When the bimolecular gas-phase insertion step SiH2 + CuCl → Cu(SiH2Cl) is calculated with collision theory for hard spheres 5 Å across (remark: not checked against measurements; no saddle was found, and the real rate may be far lower; may be far slower at low pressure), the log10 of an upper bound on the high-pressure-limit rate coefficient in cm³ molecule⁻¹ s⁻¹ at 100 °C is -9.3, the log10 of an upper bound on the high-pressure-limit rate coefficient in cm³ molecule⁻¹ s⁻¹ at 200 °C is -9.3, the log10 of an upper bound on the high-pressure-limit rate coefficient in cm³ molecule⁻¹ s⁻¹ at 300 °C is -9.2 and the log10 of an upper bound on the high-pressure-limit rate coefficient in cm³ molecule⁻¹ s⁻¹ at 400 °C is -9.2.
We ran collision-limit rate theory on PBE0-D3(BJ)//ωB97X-D3(BJ) on the gas-phase protolysis Ni(tmeda)Cl2 + N2H4 → Ni(NH2NH)(tmeda)Cl + HCl (tmeda: tetramethylethylenediamine) (remark: the same calculation in ωB97M-V missed its lab check on rates; no saddle was found, and the real rate may be far lower; a ground state's spin is unsure) and found that its log10 of an upper bound on the high-pressure-limit rate coefficient in cm³ molecule⁻¹ s⁻¹ at 100 °C is -30.3, its log10 of an upper bound on the high-pressure-limit rate coefficient in cm³ molecule⁻¹ s⁻¹ at 200 °C is -26.0, its log10 of an upper bound on the high-pressure-limit rate coefficient in cm³ molecule⁻¹ s⁻¹ at 300 °C is -23.2 and its log10 of an upper bound on the high-pressure-limit rate coefficient in cm³ molecule⁻¹ s⁻¹ at 400 °C is -21.2.
When the bimolecular gas-phase insertion step SiCl2 + ScCl3 → Sc(SiCl3)Cl2 is calculated with collision-limit rate theory on ωB97M-V//ωB97X-D3(BJ) (remark: this method missed its lab check on rates; no saddle was found, and the real rate may be far lower; may be far slower at low pressure), the log10 of an upper bound on the high-pressure-limit rate coefficient in cm³ molecule⁻¹ s⁻¹ at 100 °C is -9.5, the log10 of an upper bound on the high-pressure-limit rate coefficient in cm³ molecule⁻¹ s⁻¹ at 200 °C is -9.5, the log10 of an upper bound on the high-pressure-limit rate coefficient in cm³ molecule⁻¹ s⁻¹ at 300 °C is -9.5 and the log10 of an upper bound on the high-pressure-limit rate coefficient in cm³ molecule⁻¹ s⁻¹ at 400 °C is -9.5.
When the gas-phase ligand exchange TaI5 + BH3 → TaHI4 + BH2I is calculated with collision-limit rate theory on ωB97M-V//ωB97X-D3(BJ) (remark: not checked against measurements; no saddle was found, and the real rate may be far lower; one step's saddle wasn't found in DFT), the log10 of an upper bound on the high-pressure-limit rate coefficient in cm³ molecule⁻¹ s⁻¹ at 100 °C is -10.3, the log10 of an upper bound on the high-pressure-limit rate coefficient in cm³ molecule⁻¹ s⁻¹ at 200 °C is -9.8, the log10 of an upper bound on the high-pressure-limit rate coefficient in cm³ molecule⁻¹ s⁻¹ at 300 °C is -9.6 and the log10 of an upper bound on the high-pressure-limit rate coefficient in cm³ molecule⁻¹ s⁻¹ at 400 °C is -9.4.
We ran collision-limit rate theory on ωB97M-V//ωB97X-D3(BJ) on the gas-phase formation of Ir(NH2NH)(CO)3 and HCl from IrCl(CO)3 and N2H4 by protonolysis (remark: this method missed its lab check on rates; no saddle was found, and the real rate may be far lower) and found that its log10 of an upper bound on the high-pressure-limit rate coefficient in cm³ molecule⁻¹ s⁻¹ at 100 °C is -21.9, its log10 of an upper bound on the high-pressure-limit rate coefficient in cm³ molecule⁻¹ s⁻¹ at 200 °C is -19.4, its log10 of an upper bound on the high-pressure-limit rate coefficient in cm³ molecule⁻¹ s⁻¹ at 300 °C is -17.7 and its log10 of an upper bound on the high-pressure-limit rate coefficient in cm³ molecule⁻¹ s⁻¹ at 400 °C is -16.4.
When the gas-phase ligand-exchange reaction HfI4 + AlCl3 → HfClI3 + AlCl2I is calculated with collision-limit rate theory on r2SCAN-D4//ωB97X-D3(BJ) (remark: not checked against measurements; no saddle was found, and the real rate may be far lower), the log10 of an upper bound on the high-pressure-limit rate coefficient in cm³ molecule⁻¹ s⁻¹ at 100 °C is -9.7, the log10 of an upper bound on the high-pressure-limit rate coefficient in cm³ molecule⁻¹ s⁻¹ at 200 °C is -9.6, the log10 of an upper bound on the high-pressure-limit rate coefficient in cm³ molecule⁻¹ s⁻¹ at 300 °C is -9.6 and the log10 of an upper bound on the high-pressure-limit rate coefficient in cm³ molecule⁻¹ s⁻¹ at 400 °C is -9.6.
When the formation of PtH(SiHCl2)(CH3)2 from Pt(CH3)2 and SiH2Cl2 by gas-phase oxidative addition is calculated with collision-limit rate theory on PW6B95-D3(BJ)//ωB97X-D3(BJ) (remark: the same calculation in ωB97M-V missed its lab check on rates; no saddle was found, and the real rate may be far lower; a species has a lower, rearranged form; may be far slower at low pressure; the bond is only partly broken in the product), the log10 of an upper bound on the high-pressure-limit rate coefficient in cm³ molecule⁻¹ s⁻¹ at 100 °C is -9.6, the log10 of an upper bound on the high-pressure-limit rate coefficient in cm³ molecule⁻¹ s⁻¹ at 200 °C is -9.5, the log10 of an upper bound on the high-pressure-limit rate coefficient in cm³ molecule⁻¹ s⁻¹ at 300 °C is -9.5 and the log10 of an upper bound on the high-pressure-limit rate coefficient in cm³ molecule⁻¹ s⁻¹ at 400 °C is -9.5.
When the gas-phase oxygen transfer Ir(MeCp) + N2O → IrO(MeCp) + N2 is calculated with collision theory for hard spheres 5 Å across (remark: not checked against measurements; no saddle was found, and the real rate may be far lower; needs a change of spin, so may be far slower), the upper limit on log10 of the high-pressure limiting rate coefficient in cm³ molecule⁻¹ s⁻¹ for the singlet channel at 100 °C is -9.4, the upper limit on log10 of the high-pressure limiting rate coefficient in cm³ molecule⁻¹ s⁻¹ for the singlet channel at 200 °C is -9.4, the upper limit on log10 of the high-pressure limiting rate coefficient in cm³ molecule⁻¹ s⁻¹ for the singlet channel at 300 °C is -9.4 and the upper limit on log10 of the high-pressure limiting rate coefficient in cm³ molecule⁻¹ s⁻¹ for the singlet channel at 400 °C is -9.3.